Calculated properties

gas-phase reaction CH3CH(CH3)CH3 → CH3C(CH3)CH3 + H by PBE0-D3(BJ) (remark: not checked against measurements) → ΔH<sub>r</sub>(T = 298 K) 381.4 kJ/mol, ΔS<sub>reaction</sub> (T = 298 K, P = 1 bar) 135 J/(mol K)
surface reaction POF<sub>3</sub>_ads → PF<sub>2</sub>O_ads + F_ads on single-crystal Rh(211) by harmonic transition-state theory on RPBE//rev-vdW-DF2 → log10 of the forward rate constant in s⁻¹ at 200 °C 8.2, log10 of the forward rate constant in s⁻¹ at 300 °C 9.0, log10 of the forward rate constant in s⁻¹ at 400 °C 9.6, log₁₀(k_−1/s⁻¹), reverse step, per site with θ = 1 for each reacting adsorbate, T = 300 °C 0.5, log10 of the reactive sticking coefficient at 300 °C -8.5
lutetium-doped wurtzite AlN (16.7% of cation sites), zero stress, single Al<sub>40</sub>Lu<sub>8</sub>N<sub>48</sub> SQS, monodomain state by r2SCAN+rVV10 (remark: not checked against measurements) → stress-form piezoelectric constant (e33) 1.85 C m⁻², stress-form piezoelectric constant (e31) -0.70 C m⁻², stress-form piezoelectric constant (e15) -0.32 C m⁻², effective piezoelectric stress coefficient e<sub>31</sub>,f of a clamped film -1.48 C m⁻²
gaseous Cu(acac)(PF3), name: (acetylacetonato)(trifluorophosphine)copper by ωB97X-D3(BJ) → E<sub>ZPE</sub> 3.372 eV